Simulation summary

formula, symmetry, case, method, remark, energy of formation [eV per atom], experimental value
Fe5ZnO8, "F-43m, cubic", -, RPBE, not the ground state; doubtful: it includes the strain energy of another functional's geometry, -0.97, -
SrMgHfTiO6, "Pmmm, orthorhombic", -, MACE-MPA-0 (machine-learned potential), -, -3.04, -
SnSi3, Fmm2, -, r2SCAN meta-GGA, -, 0.21, -
PdNiGe, "P4/nmm, tetragonal", -, DFT (PBEsol), doubtful: it includes the strain energy of another functional's geometry, -0.50, -
CsRbCd8As6, "P2/m, monoclinic", -, PET-OMAD-S (machine-learned potential), -, -0.21, -
InGaAlAs3, "P3m1, trigonal", -, revTPSS, doubtful: it includes the strain energy of another functional's geometry, -0.29, -
rock-salt PbSe, Fm-3m, -, r²SCAN+rVV10, doubtful: it includes the strain energy of another functional's geometry, -0.67, formation enthalpy -99.6 kJ/mol
SnSiGe2S4Se4, Pm, -, optB88-vdW, doubtful: it includes the strain energy of another functional's geometry, -0.29, -
Ta3Ge4Si2, C2, -, optB86b-vdW, doubtful: it includes the strain energy of another functional's geometry, -0.29, -
Hf2ZrC2N, "C2/m, monoclinic", -, vdW-DF-C09, doubtful: it includes the strain energy of another functional's geometry, -1.52, -
MgCdSe2O8, "C2/m, monoclinic", -, DFT (PBE), -, -1.11, -
NiPb3P4, "I-42m, tetragonal", -, r2SCAN meta-GGA, doubtful: it includes the strain energy of another functional's geometry, 0.05, -
Ga2Al3P2As3, "Cm, monoclinic", -, DFT-LDA, -, -0.47, -
Zn3SSeTe, "Cm, monoclinic", -, DFT (PBE), -, -0.63, -
Ga2LuScO6, "Cm, monoclinic", -, DFT (PBEsol), doubtful, -2.66, -
Ni2Cu5, "C2/m, monoclinic", -, MACE-MPA-0 (machine-learned potential), -, 0.01, -
Na2HgSn, F-43m, -, DFT (PBEsol), -, -0.24, -
W2Si3Ge, Amm2, -, DFT (PBEsol), -, -0.32, -
Mn2CoIrSi2, Pmc21, -, PET-OMat-S (machine-learned potential), -, -0.50, -
Ag2S (silver sulfide), "Cmcm, orthorhombic", -, SevenNet-0 (machine-learned potential), -, -0.06, "Ag2S (α, orthorhombic, P21/c): formation enthalpy -32.6 kJ/mol (298 K)"
Cd6ZnHgSe8, P1, -, r2SCAN meta-GGA, -, -0.69, -
NbWS4, "Cm, monoclinic", "ultrathin sheet, layer number N = 1", DFT-LDA, doubtful: it includes the strain energy of another functional's geometry, -1.07, -
ZnSiO3 (zinc metasilicate), "C2/m, monoclinic", -, DFT (PBEsol), -, -2.26, ZnSiO3 (phase not stated): formation enthalpy -294.6 kcal/mol (298 K)
ReSTe, "P63mc, hexagonal", -, DFT-LDA, doubtful: it includes the strain energy of another functional's geometry, -0.15, -
LiCaP, "P-62m, hexagonal", -, DFT (PBEsol), -, -1.07, -
RbPbI3 (rubidium lead iodide), "Pnma, orthorhombic", -, DFT (PBEsol), -, -1.17, -
HfSiO4 (hafnium silicate), "Pmn21, orthorhombic", -, MACE-MPA-0+D3(BJ) (machine-learned potential), -, -3.19, "HfSiO4 (hafnon (zircon structure), I41/amd): formation enthalpy -3.5422 eV/atom (298 K, drop solution calorimetry)"
RbAgIn2Br8, "P-1, triclinic", -, DFT (PBEsol), -, -1.00, -
Si3CGe2, "P3m1, trigonal", -, WC, doubtful: it includes the strain energy of another functional's geometry, 0.35, -
Cs3Bi2Br9, P-3m1, -, MACE-MPA-0 (machine-learned potential), -, -1.43, -
Sc2O3, R3m, -, SevenNet-l3i5+D3(BJ) (machine-learned potential), -, -3.49, "Sc2O3 (C-type, Ia-3): formation enthalpy -1906 kJ/mol"
NaSi2, "P4132, cubic", -, PET-OMat-S+D3(BJ) (machine-learned potential), doubtful: the cell isn't fully relaxed, 0.13, -